{"compound": "MoSi₂ (molybdenum disilicide)", "space_group": "No. 139", "system": "cleavage fracture on a (001) plane decorated with Zr_Mo substitutional defects, C11b-type structure, Zr coverage 2.44 nm⁻² (1 per 4 in-plane primitive cells), neutral supercell, cut across a 1.33 Å interplanar gap, both faces Si-terminated", "method": "r²SCAN", "remark": "not checked against measurements", "change in the relaxed work of separation per Zr atom (its segregation energy from the crystal to the new surface, negative if it embrittles) [eV]": -1.80, "relative change in the relaxed work of separation (from the pure crystal's) [%]": -14.3, "relaxed work of separation (both faces together) [J/m²]": 4.22}
{"compound": "low-cristobalite SiO₂(101) with 4.9 single silanol groups per square nanometre", "system": "reaction O-VCl3* + NH3 → O-VCl2(NH2)* + HCl (co-reactant's ligand exchange; following O-H* + VCl4 → O-VCl3* + HCl; the grafted V is bonded to one O and one OH of the surface), 1.63 nm² surface cell", "method": "transition-state theory on HSE06-D3(BJ)//r²SCAN+rVV10", "remark": "r2SCAN+rVV10 missed its lab check on barriers; a lower path may exist; the products lie above the transition state", "log10 of the rate of crossing the barrier in s⁻¹ (from the gas at 1 Torr, per free site, 400 °C)": -0.4, "log10 of the rate constant of crossing the barrier in s⁻¹ (from the adsorbed state, 100 °C)": -9.0, "log10 of the rate constant of crossing the barrier in s⁻¹ (from the adsorbed state, 200 °C)": -4.5, "log10 of the rate constant of crossing the barrier in s⁻¹ (from the adsorbed state, 300 °C)": -1.6, "log10 of the rate constant of crossing the barrier in s⁻¹ (from the adsorbed state, 400 °C)": 0.4}
{"compound": "wurtzite GaN", "space_group": "P63mc", "system": "Be on Ga's site, charge 0, spin 1/2, about C3v symmetry, nucleus: Be with 3 N at 1.71 Å, part of the defect, 2.65 Å from the atom with the most spin", "method": "HSE06", "net p spin on the atom (in its PAW sphere) [electrons]": -0.002}
{"compound": "diamond(100)-(2×1), with one F on each dimer atom", "system": "etch step F(g) → F (on the site's own C), with the surface's C-C parted (the first reaction of F• near the C-C back bond of (*C)2(*CF)CF), 1.01 nm² cell", "method": "HSE06-D3(BJ)//r²SCAN+rVV10 with a ωB97M-V cluster correction", "remark": "r2SCAN+rVV10 missed its lab check on barriers; another bond may react more easily; semilocal DFT tends to lower or remove radicals' barriers", "activation barrier (from the adsorbed state) [eV]": 2.87, "transition-state energy (relative to the separated reactants) [eV]": 2.86, "reverse barrier [eV]": 1.31}
{"compound": "a single Sn adatom on β-Si3N4(10-10) with 4.5 NH2 and 4.5 NH per nm²", "system": "unreacted with the surface", "method": "r²SCAN+rVV10", "remark": "this method missed its lab check; may include a change of the surface itself", "binding energy against the free atom (positive if bound) [eV]": 1.44}
{"compound": "bare m-HfO₂(001) surface", "system": "O atom (in C6H15O3Si; bonded to C and Si, and to Hf of the surface; O-C 1.45 Å, O-Si 1.63 Å, O-surface Hf 2.68 Å) of reacted Si(OEt)4 (split into C6H15O3Si (on Hf and O) and C2H5O (on Hf)), surface coverage 0.95 nm⁻²", "method": "PBEsol ΔSCF on r²SCAN+rVV10 geometries", "remark": "not checked against measurements; the surface is metastable, as it has a lower form; other products may be lower", "core-level O 1s binding-energy shift (relative to O bonded to C and Si in gaseous Si(OEt)4) [eV]": 1.15}
{"compound": "reaction vtms* → Si(CH3)2(CHCH2)* + CH3* on Al/Cu-terminated η2-CuAl(001) (axes b < c < a)", "system": "vtms: vinyltrimethylsilane, SiC5H12", "method": "r²SCAN+rVV10//rev-vdW-DF2", "remark": "the same calculation in rev-vdW-DF2 missed its lab check", "activation barrier from the adsorbed reactant [eV]": 1.64, "energy of the transition state relative to the gas-phase reactant [eV]": -0.03}
{"compound": "*SiH₃N(CH₃)₂ decomposition to *N(CH₃)₂ + *SiH₃ over the Si-terminated (10-12) facet of TaSi₂ already covered by 7.9 Br adatoms per nm²", "system": "surface cell area 1.53 nm²", "method": "harmonic transition-state theory on r²SCAN+rVV10//rev-vdW-DF2", "remark": "the same calculation in rev-vdW-DF2 missed its lab check on clean surfaces' barriers; the layer has a lower arrangement that the search missed; the saddle has no imaginary mode on a rigid slab; the surface itself rearranges; the layer rearranges into a higher form than its reference, and a lower one may exist; may include a further rebuilding of the surface; a lower path, on which other bonds change too, may exist; may be too fast, as any rise to the separated fragments isn't counted", "log10 of the reaction probability per collision from the gas (300 °C, if the layer doesn't block it)": -36.0}